Computed values

the initial complex formed between TiI4 and CH3CH2OH in the gas phase before protolytic cleavage to Ti(CH3CH2O)I3 and HI (multiplicity = 1) was studied in ωB97X-D3(BJ), where its entropy at 298 K and 1 bar relative to the separated reactants equals -143.8 J/(mol K) and its total Hirshfeld charge on the first reactant's atoms equals -0.21 e.
the reactant complex of the gas-phase ligand exchange Hf(N(CH3)2)3Cp + Zn(C2H5)2 → Hf(N(CH3)2)2(C2H5)Cp + Zn(N(CH3)2)(C2H5) (multiplicity = 1) was studied in ωB97X-D3(BJ), where its entropy at 298 K and 1 bar relative to the separated reactants equals -219.8 J/(mol K), its N-Zn distance (additional bond between the two reactants) equals 2.41 Å, its N-Zn Mayer bond order (additional bond between the two reactants) equals 0.16 and its total Hirshfeld charge on the first reactant's atoms equals 0.23 e.
the reactant complex of the gas-phase abstraction Si(CH3)3(N(CH3)2) + Cl → Si(CH2)(CH3)2(N(CH3)2) + HCl (calculated as a doublet) was studied in ωB97X-D3(BJ), where its entropy at 298 K and 1 bar relative to the separated reactants equals -125.8 J/(mol K), its N-Cl distance (additional bond between the two reactants) equals 2.40 Å, its N-Cl Mayer bond order (additional bond between the two reactants) equals 0.42, its total Hirshfeld charge on the first reactant's atoms equals 0.28 e and its net spin population on the first reactant's atoms equals 0.48.
the post-reactive complex for Hf(C2H5)Cl3 + Zn(C2H5)2 → Hf(C2H5)2Cl2 + Zn(C2H5)Cl (ligand exchange, gas phase) (multiplicity = 1) was studied in ωB97X-D3(BJ), where its entropy at 298 K and 1 bar relative to the separated reactants equals -175.6 J/(mol K), its Cl-Zn distance (additional bond between the two reactants) equals 2.33 Å, its Cl-Zn Mayer bond order (additional bond between the two reactants) equals 0.54 and its total Hirshfeld charge on the first reactant's atoms equals -0.11 e.
the reactant complex of the gas-phase oxidative addition Rh(hfac)(CO) + SiH2Cl2 → RhH(SiHCl2)(hfac)(CO) (singlet; hfac: hexafluoroacetylacetonate) was studied in ωB97X-D3(BJ), where its entropy at 298 K and 1 bar relative to the separated reactants equals -179.0 J/(mol K), its Rh-Cl distance (additional bond between the two reactants) equals 2.29 Å, its Rh-Cl Mayer bond order (additional bond between the two reactants) equals 0.90 and its total Hirshfeld charge on the first reactant's atoms equals 0.21 e.
the post-reactive complex for Sn(CH3)4 + AlCl3 → Sn(CH3)3Cl + Al(CH3)Cl2 (ligand exchange, gas phase) (multiplicity = 1) was studied in ωB97X-D3(BJ), where its entropy at 298 K and 1 bar relative to the separated reactants equals -143.0 J/(mol K) and its total Hirshfeld charge on the first reactant's atoms equals 0.17 e.
Within ωB97X-D3(BJ), the initial complex formed between SiBr2(NH2)2 and NH3 in the gas phase before protolytic cleavage to SiBr(NH2)3 and HBr (multiplicity = 1) is found to have an entropy at 298 K and 1 bar relative to the separated reactants of -162.1 J/(mol K) and a total Hirshfeld charge on the first reactant's atoms of -0.37 e.
Within ωB97X-D3(BJ), the post-reactive complex for GaF3 + SiH(CH3)3 → GaHF2 + SiF(CH3)3 (ligand exchange, gas phase) (multiplicity = 1) is found to have an entropy at 298 K and 1 bar relative to the separated reactants of -142.5 J/(mol K) and a total Hirshfeld charge on the first reactant's atoms of -0.23 e.